First-principles data

When a surface O atom (bonded to H and Si, and to Hf of the adsorbate; 0.1 Å above the adsorbate-free surface's top heavy atom; one of 2 alike) beside intact adsorbed HfF4 on α-cristobalite SiO2(101) surface with 4.9 single silanol groups per nm² (surface concentration Γ = 0.61 nm⁻²) is calculated with HSE06 ΔSCF on r2SCAN+rVV10 geometries (remark: its lab check passed, but had no case like this), the O 1s XPS binding energy referred to the vacuum level of the surface before adsorption and calibrated to a single measured peak is 539.70 eV and the O 1s binding energy shift relative to the substrate peak is 1.75 eV. We ran PBEsol ΔSCF on r2SCAN+rVV10 geometries on a surface O atom (bonded to H and Al, and to Si of the adsorbate; 0.2 Å below the adsorbate-free surface's top heavy atom) beside intact adsorbed SiF2 on amorphous Al2O3 with 7.2 OH groups/nm² (surface concentration Γ = 0.90 nm⁻²) (remark: its lab check passed, but had no case like this; one small patch, and a learned potential made the glass; the surface is metastable, as it has a lower form; a bond of the surface opens) and found that its O 1s XPS binding energy referred to the vacuum level of the surface before adsorption and calibrated to a single measured peak is 538.33 eV and its O 1s binding energy shift relative to the substrate peak is 2.29 eV. When an O atom (in C2H3O2; bonded to C, and to Zn of the surface; one of 2 alike) of reacted acetic acid (split into C2H3O2 (on Zn) and H (on O)) on (0001) face of wurtzite-structure ZnO after hydroxylation, carrying 5.6 OH bridges per nm² (surface concentration Γ = 0.92 nm⁻²) is calculated with r2SCAN ΔSCF on r2SCAN+rVV10 geometries (remark: the slab has an unscreened polarization field; the slab's own field lowers the top's lines by roughly 0.2 eV against the substrate's; other products may be lower), the O 1s XPS binding energy referred to the vacuum level of the surface before adsorption and calibrated to a single measured peak is 535.18 eV, the O 1s binding energy shift relative to the substrate peak is 1.90 eV and the initial-state contribution to the O 1s core-level shift relative to the substrate peak is 0.65 eV. When a surface O atom (bonded to Hf, and to Hf of the adsorbate; 0.4 Å above the adsorbate-free surface's top heavy atom) beside the adsorbed product of the step HfCl3* → HfCl2* + Cl* (earlier: HfCl4 dissociates at its bond to Cl) on clean monoclinic HfO2(-111) slab (surface concentration Γ = 0.76 nm⁻²) is calculated with HSE06 ΔSCF on r2SCAN+rVV10 geometries (remark: its lab check passed, but had no case like this; the product may have lower forms), the O 1s XPS binding energy referred to the vacuum level of the surface before adsorption and calibrated to a single measured peak is 534.93 eV and the O 1s binding energy shift relative to the substrate peak is -0.55 eV. We ran HSE06 ΔSCF on r2SCAN+rVV10 geometries on an O atom (bonded to C, and to Zr of the surface; O-C 1.27 Å, O-surface Zr 2.20 Å) of intact adsorbed Mo(CO)6 on clean monoclinic ZrO2(-111) slab (surface concentration Γ = 0.75 nm⁻²) (remark: its lab check passed, but had no case like this) and found that its O 1s XPS binding energy referred to the vacuum level of the surface before adsorption and calibrated to a single measured peak is 536.19 eV and its O 1s binding energy shift relative to the substrate peak is 1.01 eV. When an O atom (bonded to H and C, and to Si of the surface) of intact adsorbed MeOH on clean Si-Co-Si trilayer-terminated CoSi2(111) (surface concentration Γ = 0.91 nm⁻²) is calculated with RPBE ΔSCF on r2SCAN+rVV10 geometries (remark: its lab check passed, but had no case like this), the Fermi-referenced O 1s XPS binding energy calibrated to a single measured peak is 534.16 eV. We ran HSE06 ΔSCF on r2SCAN+rVV10 geometries on an O atom (in H2O4Ru; bonded to Ru, and to 2 Si of the surface; one of 2 alike) of reacted RuO4 (split into Ru (on Si), 2 × OH (with H from the slab, on Si) and 2 × O (on Si)) on Si(111), with one H on each top Si atom (coverage 0.87 per nm²) (remark: its lab check passed, but had no case like this; other products may be lower; less sure, as electrons probably drifted into a level that the hole pulls down) and found that its O 1s XPS binding energy referred to the vacuum level of the surface before adsorption and calibrated to a single measured peak is 536.18 eV. When an O atom (bonded to C and Al, and to Rh of the surface) of intact adsorbed AlMe2(OiPr) on bare (111)-oriented rhodium surface (surface concentration Γ = 1.01 nm⁻²) is calculated with r2SCAN ΔSCF on r2SCAN+rVV10 geometries (remark: its lab check passed, but had no case like this; partly dissociated, with a bond stretched by over 18%; at best metastable, as a reacted form is lower), the Fermi-referenced O 1s XPS binding energy calibrated to a single measured peak is 531.01 eV.